Simulation summary

When the Re_Si defect in 4H-silicon carbide (at a cubic (k) Si lattice site, total spin moment 1 μB in the +2 charge state and 2 μB in the +1 charge state) is calculated with HSE06, the ΔQ (+2/+1) is 0.58 amu^½ Å and the ΔR_max between charge states +2 and +1 is 0.06 Å.

We ran DD-r2SCAN on the Os_Al defect in alpha-alumina (M_tot = 1 μ_B at q = 0, M_tot = 0 μ_B at q = -1) and found that its ΔQ (0/-1) is 1.23 amu^½ Å and its ΔR_max between charge states 0 and -1 is 0.08 Å.

When oxygen vacancy (V_O) close to the interface between amorphous SiO2 and amorphous InGaZnO4 (model 2) (4.4 Å from interface 2 in a-SiO2, coordinated by 2 Si) is calculated with HSE06 (remark: one site in one model; one charge is only metastable; this method missed its lab check; includes rebonding), the ΔQ (+2/+1) is 5.5 amu^½ Å.

When the Si_i defect in α-quartz silica (total magnetic moment 0 μB for q = +2 and 1 μB for q = +1, metastable configuration at q = +2) is calculated with HISS, the ΔQ (+2/+1) is 8.25 amu^½ Å and the ΔR_max between charge states +2 and +1 is 0.81 Å.